scandium palladium antimonide (Sc3Pd12Sb) [P4/mmm]
functional: r2SCAN meta-GGA
⟨ε2^inter⟩ (800–2500 nm): 31